NiFe3 [R-3m] by LAK → net magnetization 2.2 Bohr magnetons per atom
C4H10Br2CuN10 [P-1], at 2 GPa by HSEsol → net magnetization 0.0 Bohr magnetons per atom
rock-salt plutonium monobismuthide by PBEsol → average Fermi velocity 0.684 10⁵ m/s, spin polarization near EF 96.52 %, isotropic shear modulus μ (Hill approximation) 28.39 GPa, Young's modulus E in the Hill approximation 73.28 GPa, elastic constant C11 164.2 GPa, elastic constant C12 5.46 GPa
tetragonal BaMgOP2Sr2 [I4mm] by HSE06 (remark: doubtful) → electron effective mass 0.35 m_0
cubic AlBr6Mg [Fm-3m] by AM05 → Hill-averaged Poisson ratio 0.328, vL (polycrystal) 3.739 km/s, polycrystalline shear wave velocity 1.890 km/s, Debye temperature derived from elastic moduli 195.6 K
cubic AlCo4W [F-43m] by vdW-DF-cx → density of states N(E) averaged over approximately EF ± 0.2 eV 1.361 states/eV per atom, spin polarization near EF -7.13 %
cubic LiLuNiPb [F-43m] by EV93 (remark: doubtful) → mean clamped-ion dielectric constant 26.72, zero-frequency electronic refractive index (directional average) 5.170
RuAsSe [P21/c], on the lattice of FeAsSe by PBEsol → calculated Eg (direct) 1.104 eV
monoclinic H6N4NiO4 [C2/m] by vdW-DF-cx (remark: doubtful) → mh* (harmonic average over directions) 6.155 m_0
monoclinic selenium [C2/c], under 2 GPa by rev-vdW-DF2 → mh* (harmonic average over directions) 0.199 m_0; vs lab value: Se (trigonal, P3121) at ambient pressure: hole mass 1.4 m_e (density-of-states)
triclinic C12H4P2Se2 [P-1], under 4 GPa by r2SCAN+D3(BJ) → mean atomic volume 12 A^3/atom
cubic Cr6NiPt [Pm-3] by r2SCAN → mean atomic volume 12 A^3/atom
YAgSe2 [C2/m] by PBEsol → bulk modulus B 47 GPa
tetragonal InN2Zr [P4/mmm] by PET-OMat-S (machine-learned potential) → min. optical phonon freq. at Γ (imag. as negative) 116.4 cm-1
orthorhombic Ba2CuO3 [Immm], +2.4% biaxial strain parallel to (001) by r2SCAN → cell parameter a 3.889 Å, b lattice parameter 4.215 Å, cell parameter along the c axis 12.84 Å, crystallographic density Dx 6.093 g cm⁻³, average nearest-neighbor distance 2.187 Å, minimum first-shell coordination distance d_min of O 1.904 Å
tetragonal Br5In2K3 [I4/mmm], -3.6% biaxial strain parallel to (100) by PBEsol → mean atomic volume 33 A^3/atom